DFT results

We ran HSE06 ΔSCF on r2SCAN+rVV10 geometries on a surface Al atom (bonded to 3 O, and to Cl of the adsorbate; 0.4 Å above the adsorbate-free surface's top heavy atom; one of 3 alike) beside the adsorbed product of the step MoCl5 → MoCl4* + Cl* on clean α-Al2O3(0001) surface (0.73 nm⁻² coverage) (remark: its lab check passed, but had no case like this; the product may have lower forms) and found that its XPS chemical shift of Al 2p3/2 from the substrate component is 0.39 eV. We ran RPBE ΔSCF on r2SCAN+rVV10 geometries on a surface Al atom (bonded to 6 Ru and 2 Al, and to O of the adsorbate; level with the adsorbate-free surface's top heavy atom; one of 2 alike) beside reacted H2O2 (split into 2 × OH (on Al and Ru)) on clean RuAl(110) (1.00 nm⁻² coverage) (remark: its lab check passed, but had no case like this; other products may be lower) and found that its XPS chemical shift of Al 2p3/2 from the substrate component is 0.67 eV. We ran PBEsol ΔSCF on r2SCAN+rVV10 geometries on a surface Al atom (bonded to 6 Ni and 3 Al, and to O of the adsorbate; level with the adsorbate-free surface's top heavy atom; one of 2 alike) beside reacted acetic acid (split into C2H3O (on Al and Ni) and OH (on Al and Ni)) on clean NiAl(110) (1.08 nm⁻² coverage) (remark: its lab check passed, but had no case like this; other products may be lower) and found that its XPS chemical shift of Al 2p3/2 from the substrate component is 0.39 eV. We ran r2SCAN ΔSCF on r2SCAN+rVV10 geometries on an Al atom (bonded to 3 C, and to O of the surface) of intact adsorbed AlMe3 on a-SiO2 functionalized with OH at 4.1 groups/nm² (0.69 nm⁻² coverage) (remark: not checked against measurements; one small patch, and a learned potential made the glass; the surface is metastable, as it has a lower form; at best metastable, as a reacted form is lower) and found that its Al 2p3/2 core-level shift vs. Al bonded to 3 C in gas-phase Al(CH3)3 is -1.64 eV, its initial-state part of the Al 2p3/2 shift (relative to Al bonded to 3 C in gaseous AlMe3) is -0.84 eV and its final-state (screening) part of the Al 2p3/2 shift (relative to Al bonded to 3 C in gaseous AlMe3) is -0.80 eV.